First-principles data

Holes in CaTiN2 (#59) was studied in r2SCAN + SOC (remark: The undoped crystal's own electrons and holes change the coefficient by 10 μV/K or more up to 10¹⁸ per cm³ at 900 K, and the second set's often at heavier doping and lower temperature too. Those values hang on the gap, and on giving electrons and holes the same relaxation time. r2SCAN usually makes a gap too narrow. HSE06 gives these bands a gap of 1.84 eV), where its absolute Seebeck coefficient S(T = 900 K) at doping level N = 1e+18 cm⁻³ equals 642 μV K⁻¹, its absolute Seebeck coefficient S(T = 900 K) at doping level N = 1e+19 cm⁻³ equals 475 μV K⁻¹, its absolute Seebeck coefficient S(T = 900 K) at doping level N = 1e+20 cm⁻³ equals 285 μV K⁻¹ and its absolute Seebeck coefficient S(T = 900 K) at doping level N = 1e+21 cm⁻³ equals 132 μV K⁻¹. Within r2SCAN + SOC, electrons in MgIn2Se4 (R-3m) (remark: The undoped crystal's own electrons and holes change the coefficient by 10 μV/K or more up to 10¹⁸ per cm³ at 900 K, and the second set's often at heavier doping and lower temperature too. Those values hang on the gap, and on giving electrons and holes the same relaxation time. r2SCAN usually makes a gap too narrow. HSE06 gives these bands a gap of 1.17 eV) is found to have an absolute Seebeck coefficient S(T = 900 K) at doping level N = 1e+18 cm⁻³ of -370 μV K⁻¹, an absolute Seebeck coefficient S(T = 900 K) at doping level N = 1e+19 cm⁻³ of -206 μV K⁻¹ and an absolute Seebeck coefficient S(T = 900 K) at doping level N = 1e+20 cm⁻³ of -73 μV K⁻¹. Electrons in C12H24CaCl2N6O7 (#5) was studied in r2SCAN + SOC (remark: The electrons are so heavy that they may hop rather than move in bands, which the calculation assumes), where its absolute Seebeck coefficient S(T = 900 K) at doping level N = 1e+18 cm⁻³ equals -794 μV K⁻¹, its absolute Seebeck coefficient S(T = 900 K) at doping level N = 1e+19 cm⁻³ equals -596 μV K⁻¹, its absolute Seebeck coefficient S(T = 900 K) at doping level N = 1e+20 cm⁻³ equals -397 μV K⁻¹ and its absolute Seebeck coefficient S(T = 900 K) at doping level N = 1e+21 cm⁻³ equals -194 μV K⁻¹. Within r2SCAN + SOC, holes in x-Ca2SiO4 (P21/c) (remark: The holes are so heavy that they may hop rather than move in bands, which the calculation assumes) is found to have an absolute Seebeck coefficient S(T = 900 K) at doping level N = 1e+18 cm⁻³ of 848 μV K⁻¹, an absolute Seebeck coefficient S(T = 900 K) at doping level N = 1e+19 cm⁻³ of 649 μV K⁻¹, an absolute Seebeck coefficient S(T = 900 K) at doping level N = 1e+20 cm⁻³ of 451 μV K⁻¹ and an absolute Seebeck coefficient S(T = 900 K) at doping level N = 1e+21 cm⁻³ of 252 μV K⁻¹. Electrons in calcium borohydride borate (#36) was studied in HSE06 + SOC, where its absolute Seebeck coefficient S(T = 900 K) at doping level N = 1e+18 cm⁻³ equals -631 μV K⁻¹, its absolute Seebeck coefficient S(T = 900 K) at doping level N = 1e+19 cm⁻³ equals -434 μV K⁻¹, its absolute Seebeck coefficient S(T = 900 K) at doping level N = 1e+20 cm⁻³ equals -242 μV K⁻¹ and its absolute Seebeck coefficient S(T = 900 K) at doping level N = 1e+21 cm⁻³ equals -86 μV K⁻¹. Within r2SCAN + SOC, holes in Sr3ZnSb2O9 (#164) is found to have an absolute Seebeck coefficient S(T = 900 K) at doping level N = 1e+18 cm⁻³ of 855 μV K⁻¹, an absolute Seebeck coefficient S(T = 900 K) at doping level N = 1e+19 cm⁻³ of 659 μV K⁻¹, an absolute Seebeck coefficient S(T = 900 K) at doping level N = 1e+20 cm⁻³ of 460 μV K⁻¹ and an absolute Seebeck coefficient S(T = 900 K) at doping level N = 1e+21 cm⁻³ of 262 μV K⁻¹. Within HSE06 + SOC, holes in CsAu3Se2 (P-3m1) is found to have an absolute Seebeck coefficient S(T = 900 K) at doping level N = 1e+18 cm⁻³ of 639 μV K⁻¹, an absolute Seebeck coefficient S(T = 900 K) at doping level N = 1e+19 cm⁻³ of 441 μV K⁻¹, an absolute Seebeck coefficient S(T = 900 K) at doping level N = 1e+20 cm⁻³ of 250 μV K⁻¹ and an absolute Seebeck coefficient S(T = 900 K) at doping level N = 1e+21 cm⁻³ of 94 μV K⁻¹. Electrons in TlC3H2S (P-1) was studied in HSE06 + SOC, where its absolute Seebeck coefficient S(T = 900 K) at doping level N = 1e+18 cm⁻³ equals -683 μV K⁻¹, its absolute Seebeck coefficient S(T = 900 K) at doping level N = 1e+19 cm⁻³ equals -485 μV K⁻¹, its absolute Seebeck coefficient S(T = 900 K) at doping level N = 1e+20 cm⁻³ equals -295 μV K⁻¹ and its absolute Seebeck coefficient S(T = 900 K) at doping level N = 1e+21 cm⁻³ equals -126 μV K⁻¹. Electrons in half-Heusler HfPdSn was studied in r2SCAN + SOC (remark: The undoped crystal's own electrons and holes change the coefficient by 10 μV/K or more up to 10¹⁹ per cm³ at 600 K and up to 10²⁰ at 900 K, and the second set's often at heavier doping and lower temperature too. Those values hang on the gap, and on giving electrons and holes the same relaxation time. HSE06 gives these bands a gap of 0.57 eV), where its absolute Seebeck coefficient S(T = 900 K) at doping level N = 1e+18 cm⁻³ equals -46 μV K⁻¹, its absolute Seebeck coefficient S(T = 900 K) at doping level N = 1e+19 cm⁻³ equals -154 μV K⁻¹, its absolute Seebeck coefficient S(T = 900 K) at doping level N = 1e+20 cm⁻³ equals -276 μV K⁻¹ and its absolute Seebeck coefficient S(T = 900 K) at doping level N = 1e+21 cm⁻³ equals -120 μV K⁻¹. Holes in SrZn(SeO4)2 (#148) was studied in r2SCAN + SOC (remark: The holes are so heavy that they may hop rather than move in bands, which the calculation assumes), where its absolute Seebeck coefficient S(T = 900 K) at doping level N = 1e+18 cm⁻³ equals 894 μV K⁻¹, its absolute Seebeck coefficient S(T = 900 K) at doping level N = 1e+19 cm⁻³ equals 696 μV K⁻¹, its absolute Seebeck coefficient S(T = 900 K) at doping level N = 1e+20 cm⁻³ equals 498 μV K⁻¹ and its absolute Seebeck coefficient S(T = 900 K) at doping level N = 1e+21 cm⁻³ equals 299 μV K⁻¹. Within HSE06 + SOC, holes in Ca2ZnBi2 (#36) is found to have an absolute Seebeck coefficient S(T = 900 K) at doping level N = 1e+18 cm⁻³ of -23 μV K⁻¹, an absolute Seebeck coefficient S(T = 900 K) at doping level N = 1e+19 cm⁻³ of -13 μV K⁻¹ and an absolute Seebeck coefficient S(T = 900 K) at doping level N = 1e+20 cm⁻³ of 66 μV K⁻¹. Electrons in Ca4Nb2O9 (#14) was studied in HSE06 + SOC, where its absolute Seebeck coefficient S(T = 900 K) at doping level N = 1e+18 cm⁻³ equals -744 μV K⁻¹, its absolute Seebeck coefficient S(T = 900 K) at doping level N = 1e+19 cm⁻³ equals -546 μV K⁻¹, its absolute Seebeck coefficient S(T = 900 K) at doping level N = 1e+20 cm⁻³ equals -349 μV K⁻¹ and its absolute Seebeck coefficient S(T = 900 K) at doping level N = 1e+21 cm⁻³ equals -160 μV K⁻¹.